Computed values

| Compound | Space group | Method | Result |
|---|---|---|---|
| MgPb$_{5}$ | P-62m | SevenNet-0 (machine-learned potential) | modulus of rigidity (Hill average) 3.61 GPa; Young's modulus E in the Hill approximation 10.50 GPa; C11 43.89 GPa; C12 37.37 GPa; C13 34.15 GPa; C33 47.07 GPa |
| LaNaOS | P4/nmm | BEEF-vdW | modulus of rigidity (Hill average) 27.10 GPa; Young's modulus E in the Hill approximation 70.34 GPa; C11 122.9 GPa; C12 28.13 GPa; C13 33.22 GPa |
| Nb$_{2}$MoAu | P4/mmm | PET-OMAD-S (machine-learned potential) | modulus of rigidity (Hill average) 62.46 GPa; Young's modulus E in the Hill approximation 169.5 GPa; C11 276.4 GPa; C12 166.3 GPa; C13 162.4 GPa; C33 246.3 GPa |
| Ta$_{4}$C$_{2}$SiGe | P-6m2 | PET-OMat-S (machine-learned potential) | modulus of rigidity (Hill average) 111.0 GPa; Young's modulus E in the Hill approximation 283.0 GPa; C11 307.7 GPa; C12 128.9 GPa; C13 165.4 GPa; C33 364.2 GPa |
| InGa$_{4}$P$_{5}$ | I-4m2 | PET-OMat-S+D3(BJ) (machine-learned potential) | modulus of rigidity (Hill average) 43.47 GPa; Young's modulus E in the Hill approximation 109.7 GPa; C11 143.4 GPa; C12 28.68 GPa; C13 57.70 GPa; C33 117.8 GPa |
| Pd5AuCu2 | I4/mmm | MACE-MPA-0 (machine-learned potential) | modulus of rigidity (Hill average) 48.54 GPa; Young's modulus E in the Hill approximation 130.9 GPa; C11 226.4 GPa; C12 72.39 GPa; C13 127.9 GPa; C33 187.6 GPa |
| AlInV$_{2}$O$_{8}$ | C2/m | PBEsol | modulus of rigidity (Hill average) 54.59 GPa; Young's modulus E in the Hill approximation 137.8 GPa; highest phonon frequency at q = 0 for the cell used in the calculation 965.5 1/cm; E$_{mix}$ (ref. InVO$_{4}$ and AlVO$_{4}$, both Cmcm) -4.376 meV atom⁻¹; Hill-averaged Poisson ratio 0.263; longitudinal sound velocity v$_{l}$ (polycrystalline) 6.326 km s⁻¹ |
| CsMgCuSe$_{2}$ | Cmme | PET-OMat-S (machine-learned potential) | modulus of rigidity (Hill average) 8.96 GPa; Young's modulus E in the Hill approximation 23.06 GPa; Hill-averaged Poisson ratio 0.286; longitudinal sound velocity v$_{l}$ (polycrystalline) 2.660 km s⁻¹; v$_{t}$ (polycrystal) 1.455 km s⁻¹; θ$_{D}$ from elastic constants 156.0 K |
| Nb$_{3}$CoMo$_{4}$ | P4/mmm | MACE-MPA-0 (machine-learned potential) | modulus of rigidity (Hill average) 58.81 GPa; Young's modulus E in the Hill approximation 163.1 GPa; C11 381.7 GPa; C12 172.9 GPa; C13 162.8 GPa; C33 405.9 GPa |
| BaCaPd2Al4 | Amm2 | PET-OMAD-S (machine-learned potential) | modulus of rigidity (Hill average) 31.34 GPa; Young's modulus E in the Hill approximation 78.44 GPa; Hill-averaged Poisson ratio 0.252; longitudinal sound velocity v$_{l}$ (polycrystalline) 4.469 km s⁻¹; v$_{t}$ (polycrystal) 2.575 km s⁻¹; θ$_{D}$ from elastic constants 304.4 K |
| In$_{2}$Ga$_{4}$P$_{3}$As$_{3}$ | P3m1 | PET-OMat-S (machine-learned potential) | modulus of rigidity (Hill average) 35.16 GPa; Young's modulus E in the Hill approximation 88.39 GPa; C11 110.8 GPa; C12 36.99 GPa; C13 30.77 GPa; C33 127.8 GPa |
| HgZn$_{3}$S$_{2}$Se$_{2}$ | P3m1 | Stillinger-Weber (force field) | modulus of rigidity (Hill average) 27.98 GPa; Young's modulus E in the Hill approximation 74.62 GPa; C11 113.5 GPa; C12 55.39 GPa; C13 53.40 GPa; C33 120.1 GPa |
| In$_{3}$Ga$_{3}$AlSb$_{7}$ | R3m | PET-MAD-S 1.6 (machine-learned potential) | modulus of rigidity (Hill average) 23.73 GPa; Young's modulus E in the Hill approximation 60.53 GPa; C11 79.89 GPa; C12 28.55 GPa; C13 24.63 GPa; C33 89.52 GPa |
| B$_{2}$AlP$_{2}$As | I-4m2 | PET-OMat-S (machine-learned potential) | modulus of rigidity (Hill average) 81.85 GPa; Young's modulus E in the Hill approximation 199.2 GPa; C11 227.1 GPa; C12 36.82 GPa; C13 74.12 GPa; C33 236.6 GPa |
| Hg$_{3}$S$_{2}$Te | P6$_{3}$mc | PET-OMAD-S (machine-learned potential) | modulus of rigidity (Hill average) 8.08 GPa; Young's modulus E in the Hill approximation 22.99 GPa; C11 64.65 GPa; C12 43.32 GPa; C13 36.14 GPa; C33 83.93 GPa |
| Hg$_{6}$S$_{5}$Se | Pmm2 | PET-MAD-S 1.6 (machine-learned potential) | modulus of rigidity (Hill average) 12.22 GPa; Young's modulus E in the Hill approximation 34.01 GPa; Hill-averaged Poisson ratio 0.392; longitudinal sound velocity v$_{l}$ (polycrystalline) 3.030 km s⁻¹; v$_{t}$ (polycrystal) 1.279 km s⁻¹; θ$_{D}$ from elastic constants 144.0 K |